Crystal	Case	Theory	Remark	Result
amorphous Hf55Si37Zr8 oxide	-	r2SCAN	a learned potential made the glass	static dielectric constant 10.668
amorphous As28Sb36Se36 (at.%)	-	r2SCAN+rVV10	a learned potential made the glass	electronic dielectric constant 14.6; static dielectric constant 27.7
amorphous Si89Zr11 oxynitride with 40% N	-	r2SCAN+rVV10	a learned potential made the glass	Cahill-Pohl minimum thermal conductivity at 300 K 1.3 W/(m K); Cahill-Pohl minimum thermal conductivity at high temperature 1.6 W/(m K); longitudinal speed of sound 7.48 km/s; transverse speed of sound 4.29 km/s
amorphous (Al2O3)0.418(SiO2)0.383(TiO2)0.199	-	r2SCAN with HSE06's shift	a learned potential made the glass	calculated Tauc gap 4.330 eV; refractive index at 633 nm 1.703
amorphous O60Y40	substitutional Hf impurity at the Y site, site-to-site average	HSE06	this method missed its lab check; a learned potential made the glass; only 3 of 6 sites gave a value	vertical level above valence band (charge 0 to +1) 3.28 eV; vertical level below conduction band (charge 0 to +1) 1.92 eV
Mo59Ta41 glass (at.%)	-	r2SCAN	a learned potential made the glass; this method failed its lab check	total thermal conductivity at 300 K 6.88 W/(m K); electronic thermal conductivity at 300 K 6.28 W/(m K); vibrational thermal conductivity at 300 K 0.60 W/(m K)
amorphous (SnO2)0.574(SiO2)0.205(MgO)0.195(Ga2O3)0.026	-	r2SCAN+rVV10	a learned potential made the glass; this method failed its lab check; its conductivities tend to be low	Allen-Feldman thermal conductivity (600 K) 0.882 W/(m K)
amorphous SiO2–Al2O3–P2O5 (92.5 mol% SiO2, 4.8 mol% Al2O3, 2.7 mol% P2O5)	-	r2SCAN	a learned potential made the glass	static dielectric constant 4.007
amorphous La2Si2O7	interstitial Cl, mean over sites, Fermi level at the valence band's top, against Cl2 molecules	HSE06	this method failed its lab check; a learned potential made the glass	formation energy (charge +1) -0.65 eV; formation energy (charge 0) 1.14 eV; formation energy (charge -1) 2.16 eV
amorphous (Ta2O5)0.418(HfO2)0.582	-	r2SCAN+rVV10	a learned potential made the glass	mean Born charge (Hf) 5.23 e; mean Born charge (O) -2.45 e; mean Born charge (Ta) 5.94 e
Mo62Si10B28 glass (at.%)	-	r2SCAN	a learned potential made the glass; this method failed its lab check	total thermal conductivity (100 K) 2.05 W/(m K); total thermal conductivity (150 K) 2.93 W/(m K); total thermal conductivity (200 K) 3.76 W/(m K); total thermal conductivity (250 K) 4.59 W/(m K); total thermal conductivity (400 K) 7.10 W/(m K); total thermal conductivity (500 K) 8.81 W/(m K)
amorphous Ge31Se46S23 (at.%)	-	r2SCAN+rVV10	a learned potential made the glass	density 3.552 g/cm³; Young's modulus 14.080 GPa; mean coordination 2.623; mean bond length 2.326 Å; formation energy -0.218 eV/atom